DFT results

DFT (r2SCAN) run on InGa3Sn [P-1] finished: second-order elastic constant C45 = -3.5 GPa, second-order elastic constant C46 = -2.6 GPa, second-order elastic constant C56 = -6.6 GPa